{"compound": "cerium monosilicide", "space_group": "Pnma", "system": "ε_[010] = -0.8%, uniaxial", "method": "GGA-PBEsol", "distance from cerium to the furthest atom in its first coordination sphere [Å]": 3.171, "average transverse strain [%]": 0.222}
{"compound": "Ce2N2Cl5", "space_group": "Cmmm", "system": "at 4 GPa", "method": "r²SCAN", "distance from cerium to the furthest atom in its first coordination sphere [Å]": 1.982, "(V − V0)/V0 [%]": -10.55}